Computed values

1. Mg<sub>3</sub>Rh<sub>3</sub>In [R-3m]: HSE12s second-order elastic constant C<sub>33</sub> 177.0 GPa, second-order elastic constant C<sub>44</sub> 66.86 GPa, Poisson's ratio (Hill) 0.261
2. NbPt<sub>8</sub> [I4/mmm]: DFT-PBEsol second-order elastic constant C<sub>33</sub> 382.0 GPa, second-order elastic constant C<sub>44</sub> 125.4 GPa, Poisson's ratio (Hill) 0.343, polycrystalline longitudinal sound velocity 4.550 km s⁻¹, transverse elastic wave velocity in the polycrystal 2.223 km s⁻¹, Θ<sub>D</sub> (elastic) 300.4 K
3. Y<sub>5</sub>Ag [P4/mmm]: DFT-r2SCAN second-order elastic constant C<sub>33</sub> 58.79 GPa, second-order elastic constant C<sub>44</sub> 28.92 GPa, Poisson's ratio (Hill) 0.297, polycrystalline longitudinal sound velocity 3.720 km s⁻¹, transverse elastic wave velocity in the polycrystal 1.999 km s⁻¹, Θ<sub>D</sub> (elastic) 213.2 K
4. Ti<sub>4</sub>PdZn [P4/mmm]: DFT-r2SCAN second-order elastic constant C<sub>33</sub> 146.6 GPa, second-order elastic constant C<sub>44</sub> 94.69 GPa, Poisson's ratio (Hill) 0.311, polycrystalline longitudinal sound velocity 5.814 km s⁻¹, transverse elastic wave velocity in the polycrystal 3.048 km s⁻¹, Θ<sub>D</sub> (elastic) 402.9 K